| compound | space group | system | theory | remark | result | expt. |
|---|---|---|---|---|---|---|
| MgInAl | Imma | - | HISS | doubtful | DOS within ~0.2 eV of E_F 0.357 states/eV per atom | - |
| Ta2Li | P2_1/m | under 15 GPa | r2SCAN+SOC | - | DOS within ~0.2 eV of E_F 0.803 states/eV per atom | - |
| CsAu3S2 | P-3m1 | - | rMS-RPBEl | - | calculated direct band gap 3.116 eV | - |
| B2Al2PSb2As | C2 | - | PBEsol | - | transverse acoustic velocity v_T in polycrystalline form 3.433 km s⁻¹; θ_D from the mean sound velocity 420.3 K | - |
| FePt2Zn | P4/mmm | - | SOGGA | - | heat of formation -0.38 eV per atom | - |
| B3N2As | I-4m2 | under uniaxial strain of +1.5% in the [110] direction | HSE06 | - | calculated direct band gap 1.979 eV | - |
| TiNb3Si8 | Cm | - | vdW-DF | doubtful: it includes the strain energy of another functional's geometry | heat of formation -0.24 eV per atom | - |
| TiOsIrIn | F-43m | - | LDA | - | DOS within ~0.2 eV of E_F 0.271 states/eV per atom; average band velocity magnitude at E_F 1.853 10⁵ m/s | - |
| HfNb5N6 | P-6m2 | - | MACE-MPA-0 (machine-learned potential) | - | V/N 11.0 Å^3/atom | - |
| InLaPt2Al2 | P-3m1 | - | PBEsol | - | minimum optical phonon frequency ω_min at the Γ point (imaginary modes negative) 66.15 cm-1 | - |
| SrPdAuSi2 | I-4m2 | under uniaxial strain of -2.4% in the [110] direction | LDA (VWN) | - | DOS within ~0.2 eV of E_F 0.462 states/eV per atom | - |
| Y4Hf3ZrBi4 | C2/m | - | HISS | - | calculated VBM–CBM gap 0.00 eV | - |
| CsK2TlCl4 | P2/m | - | HSE06 | - | CBM effective mass 0.69 m_0 | - |
| TiIrRhCu | Pmmm | - | LDA | - | DOS within ~0.2 eV of E_F 0.837 states/eV per atom; average band velocity magnitude at E_F 2.971 10⁵ m/s | - |
| BaSrCa2Si2 | Pmn21 | - | r2SCAN | - | direction-averaged hole mass m_h (harmonic mean) 0.629 m_0 | - |
| Al2NP | P-4m2 | - | PBEsol | - | transverse acoustic velocity v_T in polycrystalline form 4.713 km s⁻¹; θ_D from the mean sound velocity 639.6 K | - |
| Li2HgGeS2Te2 | Fmm2 | - | WC | without LO-TO splitting | top zone-centre optical mode 476 cm-1 | - |
| baddeleyite (zirconia) | - | under uniaxial strain of -2.4% in the [010] direction | r2SCAN | - | minimum optical phonon frequency ω_min at the Γ point (imaginary modes negative) 87.31 cm-1; mean phonon thermal conductivity κ_ph at a temperature of 300 K 10.64 W/m·K; directionally averaged lattice thermal conductivity at 300 K without isotope scattering 10.75 W/m·K | unstrained ZrO2 (monoclinic, P21/c): thermal conductivity 7.1 W/(m K) (ceramic, 298 K) |
| Cd2PbS2Te | Imm2 | - | r2SCAN | - | CBM effective mass 0.37 m_0 | - |
| boron sulfide (B2S3) | Cmc2_1 | under uniaxial strain of +0.5% in the [100] direction | r2SCAN+D3(BJ) | - | static ε_r 8.0 | - |
| CaAs2O6 | C2/m | - | PBEsol | doubtful | polycrystalline longitudinal elastic wave velocity v_l 3.974 km s⁻¹; transverse acoustic velocity v_T in polycrystalline form 2.500 km s⁻¹; θ_D from the mean sound velocity 333.3 K | - |
| Be2Si2PSb3 | C2 | - | PET-OMat-S (machine-learned potential) | - | compression modulus 65 GPa | - |
| LuInTe2 | R3m | - | r2SCAN | - | minimum optical phonon frequency ω_min at the Γ point (imaginary modes negative) 43.54 cm-1 | - |
| fluorite-type strontium chloride | Fm-3m | under uniaxial strain of -0.8% in the [110] direction | rVV10 | without LO-TO splitting | top zone-centre optical mode 187 cm-1 | - |
| SrFeCoSi2 | I-4m2 | +0.75% biaxial strain in the (001) plane | rSCAN | - | DOS within ~0.2 eV of E_F 0.552 states/eV per atom | - |
| TiRuCu4 | F-43m | - | r2SCAN+rVV10 | - | DOS within ~0.2 eV of E_F 0.980 states/eV per atom | - |
| Al2Ga2PAs2Sb | P1 | - | SevenNet-0+D3(BJ) (machine-learned potential) | - | polycrystalline longitudinal elastic wave velocity v_l 4.853 km s⁻¹; transverse acoustic velocity v_T in polycrystalline form 2.440 km s⁻¹; θ_D from the mean sound velocity 285.1 K | - |
| SrPt2Ga3 | P6/mmm | - | mBEEF | - | V/N 18.6 Å^3/atom | - |
| LiBeAs | P6_3mc | - | PET-OMAD-S (machine-learned potential) | - | G_VRH 59.63 GPa; modulus of elasticity (Hill average) 138.0 GPa; elastic tensor component C11 154.9 GPa; elastic tensor component C12 45.17 GPa; elastic tensor component C13 17.72 GPa; elastic tensor component C33 138.2 GPa | - |
| MoW | Amm2 | - | HSEsol | doubtful | DOS within ~0.2 eV of E_F 0.416 states/eV per atom | - |
| MgCdInBi | Pmmm | - | vdW-DF-C09 | - | DOS within ~0.2 eV of E_F 0.410 states/eV per atom; average band velocity magnitude at E_F 9.418 10⁵ m/s | - |
| Ba2Cd2Au4LiZn | C222 | - | HISS | - | calculated VBM–CBM gap 0.00 eV | - |